Calculations on GeSi6C6Sn in R3m (+2% uniaxial strain along [11-20]) with GGA-PBE yield a strain averaged over the two transverse directions of -0.388 %.
Calculations on ordered Zr0.5Ti0.5N in P4/mmm, No. 123 (-1% strain applied along the [001] axis) with GGA-PBEsol yield a strain averaged over the two transverse directions of 0.154 %.
Calculations on the Li-Mg compound LiMg2 in P-3m1, No. 164 (+2.25% strain applied along the [11-20] axis) with GGA-PBEsol yield a strain averaged over the two transverse directions of -0.958 %.
Calculations on TiNbN2 in P4/mmm (-0.8% uniaxial strain along [001]) with GGA-PBEsol yield a strain averaged over the two transverse directions of 0.152 %.